DFT results

Crystal	Space group	Case	Functional	Result
rhombohedral CdInSbS	R3m	Ag-for-Cd substitution (AgCd), 1 of 7 replaced	LDA	computed ε(lowest unoccupied) − ε(highest occupied) 0.000 eV
tetragonal Ta4Al5	I4/mmm	-	GGA-PBEsol	average volume per atom 16.2 Å3/atom